Calculated properties

compound & space group & case & method & result & experimental value \\
\hline
YIrO4 & P21/c & - & r²SCAN & density ρ 7.58 g/cm3; energy relative to competing phases 135 meV/atom; cohesive energy per atom 5.75 eV/atom & - \\
Mo31VO48 & R3, No. 146 & - & r2SCAN+U & density ρ 6.57 g/cm3; energy relative to competing phases 2 meV/atom & - \\
GaTa4C2 & Cmcm, No. 63 & - & GGA-PBEsol & density ρ 14.36 g/cm3; energy relative to competing phases 64 meV/atom; DOS(E_F) 0.38 per eV per atom & - \\
Sn7Ag24Fe & Imm2, No. 44 & - & LDA & density ρ 10.49 g/cm3; energy relative to competing phases 57 meV/atom; DOS(E_F) 0.38 per eV per atom & - \\
Ti4O5 & I4/m, No. 87 & - & r2SCAN+rVV10 & density ρ 5.04 g/cm3; energy relative to competing phases 65 meV/atom; cohesive energy per atom 6.78 eV/atom; DOS(E_F) 0.38 per eV per atom & - \\
Mg & Im-3m, No. 229 & - & r²SCAN & density ρ 1.79 g/cm3; cohesive energy per atom 1.68 eV/atom; DOS(E_F) 0.381 per eV per atom & Mg (P63/mmc): density 1.74 g/cm³ (cast), cohesive energy 1.5 eV per atom \\
scheelite-type ReKO4 & - & - & r2SCAN+rVV10 & density ρ 4.91 g/cm3; energy relative to competing phases -206 meV/atom; cohesive energy per atom 5.40 eV/atom & density 4.68 g/cm³ (tetragonal) \\
In4CuLi & I422, No. 97 & - & r²SCAN & density ρ 7.18 g/cm3; energy relative to competing phases 86 meV/atom; cohesive energy per atom 2.60 eV/atom; DOS(E_F) 0.37 per eV per atom & - \\
ordered Mg0.75Zn0.25O & Pm-3m, No. 221 & - & r²SCAN & density ρ 4.46 g/cm3; energy relative to competing phases 22 meV/atom; cohesive energy per atom 4.86 eV/atom & - \\
Lu31BiO64 & Cm, No. 8 & - & r²SCAN & density ρ 9.45 g/cm3; energy relative to competing phases 32 meV/atom; cohesive energy per atom 6.44 eV/atom & - \\
ordered In0.5Al0.5Bi & P-4m2, No. 115 & - & r2SCAN+rVV10 & density ρ 6.69 g/cm3; cohesive energy per atom 2.87 eV/atom; DOS(E_F) 0.00 per eV per atom & - \\
Re5MoTi4 & P4/mmm, No. 123 & - & r²SCAN & density ρ 13.48 g/cm3; energy relative to competing phases 34 meV/atom; cohesive energy per atom 6.61 eV/atom; DOS(E_F) 0.59 per eV per atom & - \\
PdZrSi & Pnma, No. 62 & spin polarization neglected & r²SCAN & density ρ 7.61 g/cm3; cohesive energy per atom 5.86 eV/atom; DOS(E_F) 0.073 per eV per atom & - \\
MnB12S11O54 & P1, No. 1 & - & r2SCAN+rVV10 & density ρ 2.83 g/cm3; energy relative to competing phases 25 meV/atom; cohesive energy per atom 5.19 eV/atom & - \\
W7Ti & Im-3m, No. 229 & - & GGA-PBEsol & density ρ 17.78 g/cm3; energy relative to competing phases 4 meV/atom; DOS(E_F) 0.35 per eV per atom & - \\
Hg2ZnTe3 & Cc & - & r2SCAN+rVV10 & density ρ 7.28 g/cm3; energy relative to competing phases 5 meV/atom; cohesive energy per atom 2.06 eV/atom & - \\